DFT results

1. a-Sb0.29Se0.33S0.38: r²SCAN+rVV10 (remark: this method failed its lab check; its conductivities tend to be low) Allen-Feldman thermal conductivity at 300 K 0.143 W/(m K)